First-principles data

Within r²SCAN+rVV10, Br$_{8}$GePbSn$_{2}$ (P2/m) is found to have an atomic volume of 33.5 Å³ per atom. Within r²SCAN+rVV10, KLiTlCl3 (P21/m) is found to have an atomic volume of 29.1 Å³ per atom.